Simulation summary

Compound, Symmetry, Case, Method, Result
Bi2BeK4, "R-3m, #166", -, HSE06, calculated density 3.234 g/cm^3; average nearest-neighbor distance 3.079 Å; a-axis lattice constant 6.050 Å; lattice constant c 28.35 Å; mean nearest-neighbour (NN) distance of potassium for a coordination number of 11 3.991 Å
ZrCu2Sr2Se5, "C2/m, #12", -, r2SCAN, heat of formation -1.5 eV atom⁻¹
BaRbP, "F-43m, #216", -, r2SCAN, heat of formation -0.8 eV atom⁻¹
InRbO2, "R-3m, #166", -, PBEsol+D3, bulk elastic modulus 93 GPa
AgCsI2, "P4/nmm, #129", -, TASK, direction-averaged hole mass m_h (harmonic mean) 0.708 m_0
Zn2SSe, "I-42d, #122", (110)-plane biaxial strain: -1%, r2SCAN, theoretical minimum direct band gap 2.273 eV
TiB3N4, "Pm, #6", -, r2SCAN, lowest zone-center optical phonon frequency (negative if imaginary) 203.7 cm^-1
Ga4NP2Bi, R3m, -, rMS-RPBEl, average volume per atom 21 Å³ per atom
Nb3Ta2Mo, Amm2, -, r2SCAN+D3(BJ), average volume per atom 17 Å³ per atom
CsClF6, "R-3, #148", -, r2SCAN, average volume per atom 17 Å³ per atom
PdGa2S4, C2/m, -, rVV10, heat of formation -0.6 eV atom⁻¹
Co2CsP2, "I4/mmm, #139", -, PBEsol+SOC, theoretical E_g 0.0 eV
HfZrSnSe6, R3, -, HSE06+D3(BJ), theoretical E_g 0.5 eV
cubic perovskite cesium cadmium chloride, -, -, r2SCAN, lowest zone-center optical phonon frequency (negative if imaginary) 53.35 cm^-1
TiPdNi2Ge2, P4mm, -, SevenNet-0 (machine-learned potential), average volume per atom 14 Å³ per atom
GaAuPdHf, "F-43m, #216", -, vdW-DF2, heat of formation -0.4 eV atom⁻¹
ZrHf2S2Se4, "C2/m, #12", -, HSE06+D3(BJ), average volume per atom 23 Å³ per atom
CuInSnTe4, I-4, -, PBEsol, bulk elastic modulus 26 GPa
SiGeCl4, "Pmn21, #31", -, LDA, theoretical E_g 1.7 eV
InGaAs2O8, Immm, -, PBEsol, bulk elastic modulus 188 GPa
Cu2SiSe3, Imm2, -, HSE06, Hill-averaged shear modulus G_H 29.57 GPa; E_VRH 77.15 GPa; isotropic Poisson ratio (VRH) 0.305; polycrystalline longitudinal sound velocity 4.518 km/s; transverse elastic wave velocity in the polycrystal 2.394 km/s; Debye temperature from elastic constants 288.6 K
HfMoS3Te, P3m1, at 4 GPa, LDA (VWN), theoretical E_g 0.0 eV
CsGeSbI6, "P312, #149", at 2 GPa, HSE06, theoretical E_g 2.8 eV
RhNi3Al4, Im-3m, -, r2SCAN, EPC constant λ 0.398; electron mean free path at 300 K 8.984 nm